Calculated properties

CsV(SO₄)₂ [P3̄] by r2SCAN+U => E above hull 0.0 meV/atom, theoretical density 3.40 g/cc